DFT results

Within rev-vdW-DF2 on r²SCAN+rVV10 geometries, Ir adatom on a free-standing 1T-PtS2 monolayer with a nearest-neighbour S divacancy across the layer, one vacancy in the top and one in the bottom face (remark: the same calculation in r2SCAN+rVV10 missed its lab check; the empty opening is metastable; a lower state that displaces an atom of the sheet isn't counted) is found to have a depth of the deepest binding site below the free-atom energy (positive if bound) of 5.48 eV and a ΔE_min (ref. adatom on pristine sheet) of -1.57 eV.
The In_Cu–Rh_Cu defect pair in Cu (Fm-3m, No. 225) (supercell of 108 sites, pair distance 2.63 Å, ideal sites 2.53 Å apart, 4 shared host neighbours) was studied in r2SCAN (remark: this method missed its lab check on indium's pairs in Cu and Ag), where its E_bind (> 0 attractive, < 0 repulsive) equals 0.138 eV.